DFT results

crystal & space group & case & functional & remark & result \\
\hline
PdHf$_{2}$ & I4/mmm, no. 139 & r2SCAN lattice parameters and atomic positions & LAK & - & mean Fermi velocity 5.60 ×10⁵ m/s \\
baddeleyite-type HfO$_{2}$ & - & B$_\text{i}$ center, charge -2, spin 1/2, about C1 symmetry, nucleus: O with 4 Hf at 2.12 to 2.27 Å, 2.64 Å from the atom with the most spin & DD-PBE0 on HSE06 geometries & this charge is never the stable one & isotropic ¹⁷O hyperfine coupling a -42.0 MHz; axial ¹⁷O hyperfine coupling b (A∥ = a + 2b) -9.02 MHz; quadrupole coupling eQVzz/h of ¹⁷O 0.98 MHz; net spin on the atom (in its Voronoi cell) 0.072 electrons \\
Ru interstitial in a-Zn$_{2}$SiO$_{4}$ & - & total cell charge +3, mean over cells of the lowest-energy site & DFT (r2SCAN) & a learned potential made the glass & Bader charge of Ru 1.58 e; net spin moment 1 μB \\
amorphous In-Ga-Zn oxide (In:Ga:Zn = 3:1:2) & - & 10 non-hydroxyl O atoms (those within 4 Å of the defect) at interstitial H (charge -1; as a hydroxyl; nearest metals Zn at 2.4 Å, Zn at 2.4 Å, Zn at 2.5 Å, In at 2.8 Å and In at 2.9 Å) & DFT (r2SCAN) & not checked against measurements; a learned potential made the glass; metals trap two of the electrons, and in HSE06 such forms are almost never as stable as charge +1; without the cell's charged background, about 0.2 eV higher per unit of positive charge & mean initial-state O 1s binding-energy shift (relative to the same atoms without the defect) -0.20 eV \\
dissociation of adsorbed Al(CH$_{3}$)Cl into adsorbed Al(CH$_{3}$) and Cl on Rh(111) & - & - & r2SCAN+rVV10//rev-vdW-DF2 & this method puts whole depositions too far uphill; the slab's lower magnetic state isn't used & reaction energy (each species adsorbed separately) -0.25 eV \\
unsupported 6-cation-layer ZrO$_{2}$ (110) slab cleaved from the tetragonal P42/nmc phase & - & reference cell for hkl: 3.6 × 3.6 × 5.2 Å, adsorbate loading per face: 1 H$_{2}$O per 26 Å² & PBEsol on r2SCAN+rVV10 geometries & not checked against measurements; it may have no barrier to the lower form; only metastable & energy relative to the bulk monoclinic (P21/c) phase and free H2O at 0 K 279.5 meV per cation \\
InGaZnO$_{4}$ in the amorphous state & - & O atom (bonded to 1 In, 1 Ga and 2 Zn; 2.56 Å from the defect) at an O vacancy holding one H (charge -1; as H on metal; the missing O was bonded to 3 In and 1 Ga; nearest metals Ga at 2.0 Å, Ga at 2.2 Å, In at 2.3 Å, In at 2.3 Å and In at 2.9 Å) & DFT (r2SCAN) & not checked against measurements; a learned potential made the glass; metals trap two of the electrons, and in HSE06 such forms are almost never as stable as charge +1; includes a lasting rearrangement of the glass; without the cell's charged background, about 0.2 eV higher per unit of positive charge; with the core hole its sign may differ & initial-state O 1s binding-energy shift (relative to its element's mean in the defect-free film) 0.01 eV; initial-state O 1s binding-energy shift (relative to the same atom without the defect) 0.22 eV \\
amorphous ternary oxide containing gallium and zinc in a mole ratio of 2 to 1 & - & O atom (bonded to 1 Ga and 3 Zn; 3.64 Å from the defect) at an O vacancy (charge +2; the missing O was bonded to 2 Ga and 2 Zn; nearest metals Ga at 1.8 Å, Zn at 2.3 Å, Zn at 2.6 Å, Ga at 2.6 Å and Zn at 3.0 Å) & DFT (r2SCAN) & such values missed their lab check; a learned potential made the glass; includes a lasting rearrangement of the glass & quadrupole coupling C_Q of ¹⁷O 4.20 MHz; field-gradient asymmetry η 0.61 \\
gas-phase dissociative ionization e⁻ + GaMe(vinyl) → GaMe + C2H3⁺ + 2 e⁻ & - & - & r2SCAN-D4//ωB97X-D3(BJ) & not checked against measurements & thermochemical threshold energy at 0 K 10.52 eV \\
amorphous InGaZnO_x (In/Ga/Zn molar ratio 1/1/4) & - & H atom (neighbours Zn at 1.64 Å (which has 3 O), Zn at 1.73 Å (4 O); nearest O at 2.68 and 2.73 Å) at an O vacancy holding one H (charge 0; as H on metal; the missing O was bonded to 4 Zn; nearest metals Zn at 1.5 Å, Zn at 2.3 Å, Zn at 2.9 Å, Zn at 3.1 Å and Zn at 3.2 Å) & HSE06 on r2SCAN geometries & not checked against measurements; a learned potential made the glass; it may ionize in a larger cell; this form is never the stable one in HSE06 & isotropic ¹H hyperfine coupling 16.9 MHz; principal ¹H hyperfine value (smallest in size) 15.1 MHz; principal ¹H hyperfine value (middle in size) 15.4 MHz; principal ¹H hyperfine value (largest in size) 20.1 MHz \\
α-AlF$_{3}$(01$\bar{1}$2), five-coordinated site & - & reaction Al(hfac)3* → Al vacancy + Al(hfac)3(g) at a top Al atom (originally bonded to 5 F), 1.92 nm² slab cell & HSE06-D3(BJ)//r2SCAN+rVV10 & not checked against measurements; a state may be metastable & desorption energy of the etch product 2.35 eV \\
Al$_{2}$O$_{3}$/GaN(0001) & - & O atom (bonded to 4 Al at 1.86 to 2.07 Å; 2.8 Å from the defect's centre; 3.8 Å into the amorphous Al2O3 from the interface at the N face (000-1) of GaN) at interstitial H (charge -1; 5.0 Å into the amorphous Al2O3 from the interface at the N face (000-1) of GaN) in a stack & r2SCAN ΔSCF on HSE06 geometries & atoms' shifts narrowly missed their lab check; one small model of the interface; the glass has partly ordered & core-level O 1s binding-energy shift (relative to the same atom without the defect) -0.41 eV \\
overall reaction MoI$_{4}$(g) + 6 SiH$_{2}$I$_{2}$(g) = MoSi$_{2}$(s) + 4 SiI$_{4}$(g) + 6 H$_{2}$(g) & - & - & ωB97M(2) with measured sublimation enthalpies and rev-vdW-DF2's formation energy of the solid & the same calculation in ωB97M-V missed its lab check & reaction enthalpy at 298 K -3.95 eV \\
the gas-phase dissociative electron attachment e⁻ + IrO2Br2 → IrOBr2⁻ + O & - & - & CCSD(T)//ωB97X-D3(BJ) & not checked against measurements; a large triples correction & thermochemical threshold energy at 0 K 0.45 eV \\
Hf interstitial (Hf_i) near the interface, m-HfO$_{2}$(001) on a-SiO$_{2}$ & - & on the a-SiO$_{2}$ side, 1.1 Å from interface 2, bonds to O: 5 at charge +4, 6 at charge -2 & hybrid DFT (HSE06) & one site in one model; one charge is only metastable; includes a wider rearrangement of the stack; the defect moves or rebonds away from this site; this method missed its lab check; includes rebonding & vertical level above valence band of monoclinic HfO2 (charge -1 to 0) 3.53 eV; relaxation energy after the vertical transition (charge -1 to 0) 2.24 eV; mass-weighted displacement ΔQ between the charge states (0/-1) 11.6 amu^½ Å \\
aqueous cleavage of the Hf-O bond of Hf(OH)3-OTi(OH)3 (a cluster model of doped or mixed HfO2) by water & - & hydrolysis pathway, in pure water, 3 extra water molecules treated explicitly & ωB97M-V/SMD//B3LYP-D4 & this method missed its lab check; the metal has fewer neighbors than in many solids, so may react far more easily than its film; the metal may hold too few waters; ωB97M-V's barriers on metals are below measured ones; forms with a further bridge, which can be much lower, were left out & Gibbs energy barrier at 25 °C (largest rise from the reactants or any minimum reached first) 76.4 kJ/mol; log10 of the Eyring rate per bond in s⁻¹ (25 °C, in pure water) -0.6 \\
bare, unpassivated (100) TiN & - & surface Ti atom (bonded to 5 N, and to S of the adsorbate; 0.1 Å below the adsorbate-free surface's top heavy atom) beside intact adsorbed HexSH, adsorbate coverage of 0.86 per nm² & PBEsol ΔSCF on r2SCAN+rVV10 geometries & its lab check passed, but had no case like this; its calibration, in a metal, may not carry over & core-level Ti 2p3/2 binding energy (from the Fermi level, calibrated to one measured line) 454.81 eV \\
the reaction SiN(CH3)2* → N(CH3)2* + Si* on Si-terminated NiSi2(111) & - & - & r2SCAN+rVV10//rev-vdW-DF2 & not checked against measurements & reaction energy (each species adsorbed separately) -0.05 eV \\
OH-terminated α-cristobalite SiO$_{2}$(101), 4.9 single SiOH/nm² & - & reaction O-Si(nPr)Cl2* + H2O + H2O → O-Si(nPr)Cl(OH)* + HCl + H2O (co-reactant's ligand exchange; following O-H* + Si(nPr)Cl3 → O-Si(nPr)Cl2* + HCl; the grafted Si is bonded to one O of the surface), in-plane supercell area 1.63 nm² & transition-state theory on ωB97M-V//r2SCAN+rVV10 & r2SCAN+rVV10 missed its lab check on barriers; a higher saddle may lie on the way; a lower path may exist & log10 of the rate constant of crossing the barrier in s⁻¹ (from the adsorbed state, 100 °C) 2.2; log10 of the rate constant of crossing the barrier in s⁻¹ (from the adsorbed state, 200 °C) 4.6; log10 of the rate constant of crossing the barrier in s⁻¹ (from the adsorbed state, 300 °C) 6.2; log10 of the rate constant of crossing the barrier in s⁻¹ (from the adsorbed state, 400 °C) 7.3 \\
Ge dangling bond with two Ge and one O back bonds near the Ge(001)/GeO$_{2}$ interface & - & 0.9 Å into the Ge from interface 1, total charge 0, reaction: Ge-H + H′2 → Ge-H′ + HH′ & RPBE & one path at one site in one model; an end point may not be fully relaxed; the path dips below its end; not checked against measurements & reaction energy (final less initial state) -0.26 eV \\
D022 Al3Hf(112) under a thin melt-quenched TiN layer & - & layer coverage 45 nm⁻², mean over 2 configurations, surface supercell area 116 Å² & LAK + Boltzmann transport & the same calculation in r2SCAN missed its lab check on pure metals; a learned potential made the layer; so thin a layer can crystallize, which makes the result depend on the cell & diffuseness 1 - p of electron scattering (share of drift momentum lost, 0 if specular) 0.907; added resistivity times thickness per surface of a thick film (averaged over current directions) 23.99 μΩ cm nm; added resistivity times thickness per surface of a thick film (current along [11-1]) 28.62 μΩ cm nm; added resistivity times thickness per surface of a thick film (current along [1-10]) 19.36 μΩ cm nm \\
Mo(110) surface with a 1/2 ML (2×1) oxygen overlayer in threefold sites & - & O atom (in O4Ru; bonded to Ru) of reacted RuO4 (split into O3Ru (on Mo) and O (on Mo)), adsorbate coverage of 0.89 per nm² & r2SCAN ΔSCF on r2SCAN+rVV10 geometries & its lab check passed, but had no case like this; other products may be lower & core-level O 1s binding energy (from the Fermi level, calibrated to one measured line) 529.41 eV \\
reaction Al(iPr-amd)(CH3)* → Al(CH3)* + iPr-amd* on Al-terminated θ-CuAl2(001) & - & iPr-amd: N,N'-diisopropylacetamidinate & rev-vdW-DF2 & this method puts whole depositions too far uphill & reaction energy (each species adsorbed separately) 0.04 eV \\
the reaction Al(CH3)Cl* → Al(CH3)* + Cl* on Al-terminated Al3Ta(110) & - & - & RPBE//rev-vdW-DF2 & this method puts whole depositions too far uphill & reaction energy (each species adsorbed separately) 0.39 eV \\
hydrogen-terminated Si(001) 2×1 surface & - & band of the Ge-H stretch of GeH bonded to three Si (one mode per cell) at the reacting site after the step H* + H* → H2(g) (with one atom from each of two neighbouring top atoms that aren't dimerised (SiH-H and GeH-H); each site atom also has an outer H), 2.4 nm² per periodic cell & rev-vdW-DF2 & not checked against measurements; the product may have lower forms & infrared intensity (per cell, field normal to the surface) 24 km/mol \\
amorphous InGaZnO_x (In/Ga/Zn molar ratio 1/3/2) & - & O atom (bonded to 2 In and 1 Zn at 1.96 to 2.12 Å), quenched, defect-free, sample ID 7 & DFT (r2SCAN) & such values missed their lab check; a learned potential made the glass & quadrupole coupling C_Q of ¹⁷O 6.17 MHz; field-gradient asymmetry η 0.43 \\
magnesium and titanium co-doped zinc blende AlN, 8.33 at.% Mg and 8.33 at.% Ti on the cation sublattice & - & stress-free, Al$_{40}$Mg$_{4}$Ti$_{4}$N$_{48}$ SQS supercell, one configuration & DFT-LDA & not checked against measurements & energy relative to the wurtzite phase 40.7 meV per formula unit \\
the gas-phase dissociative electron attachment e⁻ + BBr2I → BBrI⁻ + Br & - & - & CCSD(T)//ωB97X-D3(BJ) & not checked against measurements & thermochemical threshold energy at 0 K 2.29 eV \\
decomposition AlH$_{3}$F* → AlH$_{3}$* + F* over Al-terminated γ-TiAl(110) & - & - & r2SCAN+rVV10//rev-vdW-DF2 & this method puts whole depositions too far uphill; a bond is so stretched that an adsorbate may be little more than its pieces; the slab's lower magnetic state isn't used & reaction energy (each species adsorbed separately) 0.82 eV \\
pair of neutral Ni and Ag atoms in vacuum & - & lowest electronic state found, unrestricted calculation & scalar-relativistic ωB97M-V & unlike r2SCAN's & net number of unpaired spins (0.4 Å apart) 1 \\
C$_{3}$H$_{4}$N$_{2}$ binding to [In(C$_{3}$H$_{4}$N$_{2}$)(H$_{2}$O)$_{5}$]³⁺ in water (giving [In(C$_{3}$H$_{4}$N$_{2}$)$_{2}$(H$_{2}$O)$_{4}$]³⁺ + H$_{2}$O) & - & ligand, in any protonation state: imidazole & PBE0-D3(BJ)/SMD//B3LYP-D4 with no outer waters & the same calculation in ωB97M-V/SMD missed its lab check; the method's mean absolute error on like measurements is 8.8 log units & log10 of the binding constant at 25 °C 5.0 \\
O vacancy with added S near the amorphous HfO$_{2}$/amorphous In$_{2}$O$_{3}$ interface & - & a-In$_{2}$O$_{3}$ side of interface 1, d = 0.6 Å & hybrid DFT (HSE06) & one site in one model; a lower structure may be missing; the passivant doesn't stay bonded at the defect; not checked against measurements & passivation reaction energy (negative if exothermic) exchanging atoms with orthorhombic S8 (Fermi level at mid-gap of amorphous In2O3) -0.92 eV; passivation reaction energy (negative if exothermic) from H2S, releasing H2 (Fermi level at mid-gap of amorphous In2O3) -0.49 eV \\